Calculated properties

At the DFT (r2SCAN) level, hexagonal Pr3NbO4Cl6 in P63/m shows a mass density of 4.64 g/cm^3.
At the DFT (r2SCAN) level, rhombohedral Lu2Co7 in R-3m shows a mass density of 10.2 g/cm^3.
At the DFT (r2SCAN) level, tetragonal Ca2PdPt3Sn4 in P-4m2 shows a mass density of 9.27 g/cm^3.
At the DFT (r2SCAN) level, hexagonal yttrium fluoride carbonate in P-62m shows a mass density of 4.30 g/cm^3.
According to r2SCAN+rVV10, orthorhombic K2AgVS4 in Fddd has a mass density of 2.99 g/cm^3.
At the DFT (r2SCAN) level, tetragonal Zn3Ga in I4/mmm (remark: elastically unstable) shows a mass density of 7.32 g/cm^3.
According to DFT (r2SCAN), orthorhombic ErCoGe2 in Cmcm has a mass density of 8.99 g/cm^3.
At the DFT (r2SCAN) level, orthorhombic BaMgTaN3 in Cmcm (remark: elastically unstable) shows a mass density of 7.26 g/cm^3.
According to DFT (r2SCAN), tau-boride Zr2Co21B6 has a mass density of 8.42 g/cm^3.
At the DFT (r2SCAN) level, orthorhombic Sc6PS4 in Cmcm shows a mass density of 3.56 g/cm^3.
At the DFT (r2SCAN) level, tetragonal Ba2Rh4InSb3 in P-4m2 shows a mass density of 8.37 g/cm^3.
At the DFT (r2SCAN) level, rhombohedral tricalcium divanadate in R-3m (remark: elastically unstable) shows a mass density of 3.51 g/cm^3. Experimentally, Ca3V2O8 (II, trigonal, R3c) has a density of 3.177 g/cm³ (X-ray).